Calculated properties

crystal; space group; functional; lowest optical phonon at the zone centre (negative if imaginary) [cm⁻¹]
MnSi4; Im-3m; LDA; -105.7